Computed values

At the transition-state theory on rev-vdW-DF2//r2SCAN+rVV10 level, the reaction O-H* + MoCl5 → O-MoCl4* + HCl at a full inhibitor layer of 1,2,4-triazole (bound by triazole + OH* → C2H2N3* + H2O; 3.4 per nm²) on amorphous SiO₂ surface with an OH density of 4.1 nm⁻² (supercell area 1.45 nm², p_gas = 10 Pa) (remark: not checked against measurements; one patch of a glass that a learned potential made; the slab has a lower form; with estimated vibrations) shows a base-10 logarithm of the per-site net rate in s⁻¹ at 250 °C, assuming no competing reactions of -21.3, a base-10 logarithm of the per-site net rate in s⁻¹ at 400 °C, assuming no competing reactions of -16.7 and a base-10 logarithm of the per-site net rate in s⁻¹ at 550 °C, assuming no competing reactions of -13.7.